{"compound": "CoPtCu4", "space_group": "P-3m1", "system": "(10-10) surface plane, 13.5-Å-thick slab", "method": "r²SCAN+rVV10", "WF [eV]": 4.8}
{"compound": "AuCu2Zn", "space_group": "Pmm2", "system": "(1 1 0) surface plane, 10.8-Å-thick slab", "method": "r²SCAN+SOC", "WF [eV]": 4.9}
{"compound": "Sc6Au5Ag", "system": "(010) film, about 7 Å thick ({110} on the underlying cubic axes)", "method": "mBEEF", "WF [eV]": 3.7}
{"compound": "Au3Ag2In2", "space_group": "C2/m", "system": "(100) surface, 11.8 Å film", "method": "r²SCAN", "WF [eV]": 4.4}
{"compound": "Zr3TiS8", "system": "P substituting for S (next to 1 Ti and 2 Zr) in a sheet, 1 in 24", "method": "HSE06", "remark": "doubtful: the k-mesh, or the interpolation on it, may be too coarse", "WF [eV]": 6.6}
{"compound": "ScZrRuCo", "space_group": "P4mm", "system": "(1 1 0) surface plane, 4.5-Å-thick slab", "method": "PBEsol", "WF [eV]": 3.9}
{"compound": "Ba4AuAg2", "space_group": "C2/m", "system": "(0 1 0) surface plane, 12.0-Å-thick slab", "method": "HSE06", "WF [eV]": 2.4}
{"compound": "CaY2Ru", "space_group": "P4/mmm", "system": "(1 1 0) surface plane, 9.6-Å-thick slab", "method": "PBEsol", "WF [eV]": 3.2}
{"compound": "PdAuSnSb", "space_group": "P3m1", "system": "(11-20) surface, 4.2 Å film", "method": "LDA", "WF [eV]": 4.4}
{"compound": "Y2ScAu", "space_group": "Imm2", "system": "(0 1 0) surface plane, 10.2-Å-thick slab", "method": "LDA", "WF [eV]": 3.5}
{"compound": "BaPtGa", "space_group": "P2_13", "system": "(0 0 1) surface plane, 10.2-Å-thick slab", "method": "r²SCAN+rVV10+SOC", "WF [eV]": 3.0}
{"compound": "Fe5NiAl6", "space_group": "Cmmm", "system": "(0 1 0) surface plane, 6.0-Å-thick slab", "method": "PBEsol+SOC", "WF [eV]": 4.8}
{"compound": "BaAu2Si", "space_group": "I4_1/amd", "system": "(1 1 0) surface plane, 9.4-Å-thick slab", "method": "PBEsol", "WF [eV]": 3.3}
{"compound": "Hf4CN", "space_group": "Cmmm", "system": "(010) surface, 15.1 Å film", "method": "HSE06", "WF [eV]": 3.5}
{"compound": "ordered Hf0.5Zr0.5TaSi", "system": "(100) slab, ≈8 Å thick, Ta → Mo substitution at the outermost Ta sites", "method": "r²SCAN", "remark": "doubtful", "WF [eV]": 4.2}
{"compound": "Pt2Ni5", "space_group": "C2/m", "system": "(0 0 1) surface plane, 11.3-Å-thick slab", "method": "PBEsol", "WF [eV]": 4.6}
{"compound": "LaAu3Al3", "space_group": "Pmmn", "system": "(1 0 0) surface plane, 8.8-Å-thick slab", "method": "r²SCAN", "WF [eV]": 4.1}
{"compound": "CaLaS2", "system": "(110) slab, roughly 12 Å in thickness, corresponding to a {100} face of the cubic parent", "method": "HSEsol", "WF [eV]": 1.8}
{"compound": "HfPdCuGa", "space_group": "F-43m", "system": "(1 1 0) surface plane, 4.4-Å-thick slab", "method": "LDA", "WF [eV]": 4.4}
{"compound": "LaIr2GaGe", "space_group": "P4/nmm", "system": "(100) surface, 6.3 Å film", "method": "HSE06", "WF [eV]": 3.9}
{"compound": "Sc3In2Te6", "space_group": "C2/m", "system": "(0 1 0) surface plane, 12.3-Å-thick slab", "method": "r²SCAN+rVV10+SOC", "WF [eV]": 5.1}
{"compound": "VW2Si6", "space_group": "I4/mmm", "system": "(1 1 0) surface plane, 9.0-Å-thick slab", "method": "PBEsol", "WF [eV]": 4.4}
{"compound": "HfNb2IrO8", "space_group": "Cmmm", "system": "(1 0 0) surface plane, 10.2-Å-thick slab", "method": "r²SCAN-L", "WF [eV]": 5.3}
{"compound": "Sn5Se5S", "space_group": "C2/m", "system": "(1 0 0) surface plane, 18.3-Å-thick slab", "method": "r²SCAN", "WF [eV]": 5.2}